DFT results

Compound	Space group	Functional	Formation energy from the elements [eV/atom]
TaZr5Ge4	P4/m	r²SCAN	-0.83
Ga16Ru7Zr6	Fm-3m	r²SCAN	-0.52
Au2CuF6	C2/c	r²SCAN	-1.25
In2Pt2La7	Imm2	r²SCAN	-0.69